La3TaO7 [P-1] | r²SCAN | electronic contribution to the dielectric constant 4.42 | ionic part of the relative permittivity 30.3 | real part of the refractive index 2.10 | optical anisotropy Δn 0.034 | below-gap reflectance 0.126 | αel 21.3 Å³ per formula unit